Simulation summary

compound; symmetry; case; theory; remark; result
bare TiN(100); -; Cl atom (bonded to Ti of the surface) of the adsorbed product of the step BCl3 → BCl2* + Cl*, coverage 0.86 per nm²; RPBE ΔSCF on r²SCAN+rVV10 geometries; "not checked against measurements; the product may have lower forms"; ΔBE(Cl 2p3/2) vs. Cl bonded to B in BCl3(g) (adsorbate-free surface work function Φ added) -6.13 eV
bare RuAl(110); -; ordered monolayer of the thiol C12H26S (R-SH → RS* + ½ H2, R = dodecyl), 3.99 molecules per nm², 1 per cell; rev-vdW-DF2; "this kind of calculation missed its lab check; r2SCAN+rVV10's magnetism here may be an artefact; such tilts were far too large"; chain tilt with respect to the substrate normal 44 °
gas-phase ligand exchange between TaH(CH3O)4 and SiH4 to form TaH2(CH3O)3 and SiH3OCH3; -; -; transition-state theory with Eckart tunneling on ωB97M-V//ωB97X-D3(BJ); not checked against measurements; "log10 P_rxn (per collision, T = 100 °C, high-pressure limit) -10.1; log10 P_rxn (per collision, T = 200 °C, high-pressure limit) -9.0; log10 P_rxn (per collision, T = 300 °C, high-pressure limit) -8.3; log10 P_rxn (per collision, T = 400 °C, high-pressure limit) -7.7"
Ni2Al3; P-3m1; Ni2Al3-type (D5₁₃), relaxed shear on (0001) along [-12-10]; RPBE; the indices depend on the axes' setting, which may be turned 180° about c from the usual one; "Cauchy shear stress at 1.4% shear strain 1.19 GPa; Cauchy shear stress at 3.5% shear strain 2.95 GPa; Cauchy shear stress at 7% shear strain 5.78 GPa; Cauchy shear stress at 10.5% shear strain 8.46 GPa; Cauchy shear stress at 14% shear strain 10.7 GPa; Cauchy shear stress at 17.5% shear strain 12.3 GPa"